Simulation summary

When Co1 Hf1 Rh1 Sc1 (110) in F-43m (4.5 Å film) is calculated with optB86b-vdW (remark: doubtful: it includes the strain energy of another functional's geometry), the surface energy is 1.81 J/m².

We ran DFT-HSE06 on Al3 Pd1 (100) in Pnma (6.7 Å film) (remark: doubtful: it includes the strain energy of another functional's geometry) and found that its surface energy is 1.16 J/m².

When As1 In5 P4 (11-20) in R-3m (7.7 Å film) is calculated with r²SCAN+SOC (remark: doubtful: it includes the strain energy of another functional's geometry), the surface energy is 0.64 J/m².

We ran optB86b-vdW on the (101) surface of TaRh2 in I41/amd (7.6 Å film) (remark: doubtful: it includes the strain energy of another functional's geometry) and found that its surface energy is 3.09 J/m².

We ran DFT-HSE06 on simple cubic Po (311) (7.0 Å film) (remark: doubtful: it includes the strain energy of another functional's geometry) and found that its surface energy is 0.28 J/m².

When Rh1 Si2 Y2 (100) in P4/mbm (9.7 Å film) is calculated with PET-MAD-S 1.6 (machine-learned potential), the surface energy is 1.63 J/m².

We ran PET-OMAD-S (machine-learned potential) on Au1 Bi1 Sn1 (110) in F-43m (12.1 Å film) and found that its surface energy is 0.44 J/m².

We ran BEEF-vdW on As1 Ga1 In4 Sb4 (100) in I-4m2 (4.5 Å film) (remark: doubtful: it includes the strain energy of another functional's geometry) and found that its surface energy is 0.34 J/m².

We ran MACE-MPA-0+D3(BJ) (machine-learned potential) on the (001) surface of Lu2TiO5 in Cmcm (15.4 Å film) and found that its surface energy is 1.73 J/m².

We ran DFT-r2SCAN on Co1 P1 Te1 (100) in Pmn21 (3.6 Å film) and found that its surface energy is 0.89 J/m².

We ran r²SCAN+SOC on In1 Pd1 Ti1 Zr1 (110) in P4mm (6.4 Å film) and found that its surface energy is 1.40 J/m².

We ran HISS+SOC on Ba3 Lu2 O6 (101) in I4/mmm (8.4 Å film) (remark: doubtful: it includes the strain energy of another functional's geometry) and found that its surface energy is 0.72 J/m².